Computed values

## monoclinic zirconium(IV) oxide (P2_1/c), substitutional silver on the zirconium site (AgZr), spin state with total moment 0 μB for defect charge +1 and 1 μB for defect charge 0
r2SCAN meta-GGA results
remark: the same atoms are lower as another defect; the spin is unsure; one charge is never the lowest (negative U)
mass-weighted displacement ΔQ between charge states +1 and 0: 3.73 amu^½ Å
maximum displacement of any atom between the q = +1 and q = 0 geometries: 0.65 Å